## La<sub>3</sub>ScO<sub>6</sub> [R-3, #148], (11-20)-oriented surface, half a plane of La termination above O, from the bulk band edges
r2SCAN results
valence band maximum below the vacuum level: 3.4 eV

## BaP8 [P-1], (100) surface, ending in P over P
r2SCAN results
lowest empty surface level below the bottom of the conduction band: 0.33 eV
scalar surface stress ½ Tr f (positive if tensile): 0.4 N/m

## rubidium indium pyrophosphate (RbInP<sub>2</sub>O<sub>7</sub>) [P2<sub>1</sub>/c, #14], (100)-oriented surface, O termination above O and PO
r2SCAN results
occupied surface-state level above the bulk VBM: 0.81 eV
lowest empty surface level below the bottom of the conduction band: 0.35 eV
scalar surface stress ½ Tr f (positive if tensile): 1.0 N/m

## La<sub>2</sub>SbN [P4/nmm, #129], (100)-oriented surface, La<sub>2</sub>SbN termination above La<sub>2</sub>SbN
r2SCAN+rVV10 results
surface energy γ: 1.0 J/m²

## InGa<sub>2</sub>Sb<sub>3</sub> [Cc, #9], point defect Si<sub>Ga</sub>, position 4a, x/a = 0.0, y/b = 0.42, z/c = -0.0
HSE06 results
trap level E<sub>t</sub> − E<sub>v</sub> (+1/0): 0.64 eV
trap depth E<sub>c</sub> − E<sub>t</sub> (+1/0): 0.00 eV

## hexagonal lanthanum(III) oxide [P-3m1, #164], Vac<sub>La</sub>-F<sub>O</sub> pair
PBE0 results
remark: F_O–v_La can rearrange into a lower defect
trap level E<sub>t</sub> − E<sub>v</sub> (-2/-3): 5.63 eV
trap level E<sub>t</sub> − E<sub>v</sub> (-3/-4): 5.66 eV

## diamond cubic silicon, H<sub>i</sub>-Au<sub>Si</sub> pair
HSE06 results
complex binding energy for Fermi energy at the valence band edge (energy released on pairing): 0.60 eV
complex binding energy for Fermi energy at mid-gap (energy released on pairing): 1.16 eV
complex binding energy for Fermi energy at the conduction band edge (energy released on pairing): 1.23 eV
complex binding energy for neutral pair from neutral constituents (energy released on pairing): 1.54 eV

## BaZn<sub>3</sub>Sn<sub>4</sub>O<sub>12</sub> [Im-3, #204], point defect F<sub>O</sub>, Δμ at the growth limit of lowest defect ΔH<sub>f</sub>
r2SCAN with HSE06 band edges results
formation energy with the Fermi level at midgap: -0.56 eV

## Sc4Ru7Ge6 [Im-3m], neutral Ru vacancy, site 12d at 0.25 0 0.5, Ru-rich
r2SCAN results
ΔE<sub>f</sub>: 1.5 eV

## AIS (AgInS<sub>2</sub>) [R-3m, #166], point defect Mg<sub>In</sub>, Δμ at the growth limit of lowest defect ΔH<sub>f</sub>
r2SCAN with HSE06 band edges results
remark: further charges may be stable
E<sub>form</sub> at the VBM (q = +1): 1.33 eV
E<sub>form</sub> at the VBM (q = -1): 0.93 eV

## SrAgZn [Imm2, #44], (110)-oriented surface, half a plane of Sr termination above Ag
r2SCAN results
scalar surface stress ½ Tr f (positive if tensile): 0.3 N/m

## CuIn<sub>2</sub>PS<sub>2</sub> [I-4m2, #119], point defect F<sub>S</sub>, Δμ at the growth limit of lowest defect ΔH<sub>f</sub>
r2SCAN with HSE06 band edges results
remark: further charges may be stable
E<sub>form</sub> at the VBM (q = +1): 0.33 eV
E<sub>form</sub> at the VBM (q = -1): 2.68 eV

## NbRhSi [Pnma, #62], (001)-oriented surface, Nb termination above Si
r2SCAN results
scalar surface stress ½ Tr f (positive if tensile): 2.0 N/m

## CuInO(PO<sub>4</sub>) [Pnma, #62], point defect Vac<sub>O</sub><sup>×</sup>, 4c position, (x, y, z) = (0.43, 0.25, 0.38), oxygen-rich environment
r2SCAN results
unrelaxed formation energy E<sub>f</sub>: 4.19 eV
net moment change: 0.0 Bohr magnetons

## α-silicon nitride [P31c, #159], point defect Nb<sub>Si</sub>, Wyckoff site 6c, atomic coordinates 0.08, 0.51, 0
DD-RSH-CAM results
ZPL energy for electron capture by the +1 charge state: 4.01 eV
relaxation energy E<sub>rel</sub> (electron capture, initial charge +1): 0.71 eV
⟨ħω⟩ (e⁻ capture, initial q = +1): 116 meV
lower bound on the Huang–Rhys factor S for electron capture in charge state +1: 6.1
classical electron capture barrier ΔE<sub>b</sub> (initial charge +1): 3.81 eV
emission peak energy for radiative electron capture in charge state +1: 3.30 eV

## In2O3 [Ia-3], Mn migration by the interstitial mechanism, bixbyite, charge +3, unpaired electrons: 4
HSE06 results
remark: r2SCAN's barrier changed by +0.40 eV from the smaller supercell to the larger, so it may not be converged in the cell's size
3D migration barrier: 0.74 eV